rock salt potassium hydride, (1 1 0) surface, slab thickness = 4.0 Å | vdW-DF-C09 | VBM depth below vacuum 3.2 eV
ordered Cd0.5Mg0.5Cl2 [#12], 2D form, 3 layers | PBE+D3(BJ) | VBM depth below vacuum 7.9 eV
Ga$_3$Te$_2$S, nanosheet | revPBE+D3(BJ) | VBM depth below vacuum 5.4 eV
NaSnP [P6$_3$mc, #186], (11-20) surface, slab thickness = 3.8 Å | GGA-PBE | VBM depth below vacuum 3.8 eV
Mg$_2$ZnO$_3$, film with its surfaces parallel to the (001) planes, thickness ≈ 9 Å, indexed as {110} in the underlying cubic cell, Cd substituted for the outermost Mg | GGA-PBE | VBM depth below vacuum 4.5 eV
AlNO$_4$ [P2$_1$, #4], (0 0 1) surface, slab thickness = 7.9 Å | PBE+D3 | VBM depth below vacuum 8.3 eV
ferroelectric orthorhombic zirconia, (1 0 0) surface, slab thickness = 5.3 Å | GGA-PBEsol | VBM depth below vacuum 7.4 eV
rock-salt CaSe [Fm-3m], (001) surface, 11.8 Å film | GGA-PBE | VBM depth below vacuum 4.8 eV